Computed values

| compound | space group | functional | surface energy [J/m²] |
|---|---|---|---|
| (001)-oriented terbium disulfide surface | P4/nmm | r2SCAN+rVV10 | 0.8 |